Computed values

compound, method, remark, adatom migration barrier for hopping in the most favourable direction [eV]
single Pt adatom on monolayer MoSe₂, HSE06//r2SCAN+rVV10, the same calculation in r2SCAN+rVV10 missed its lab check on barriers, 0.636
single Ga atom adsorbed on Ru(0001), PBEsol, the same calculation in r2SCAN+rVV10 missed its lab check on barriers, 0.153
single carbon adatom supported on monolayer HfS₂ in the 1T phase, r2SCAN+rVV10, "this method missed its lab check on barriers; the adatom is metastable, as it's lower once it enters or rearranges the surface; it may sink or react before it hops; assumes that the spin changes freely along the path", 1.682
a single B adatom on Pt(100), PBEsol, the same calculation in r2SCAN+rVV10 missed its lab check on barriers; the saddle lies beneath the surface, 1.573